With LDA, we obtain for Cs₈Mg₄Sb₃AsI₄ (P1) a formation energy referenced to the Ima2 phases of Cs₂MgAsI and Cs₂MgSbI of -0.265 meV/atom.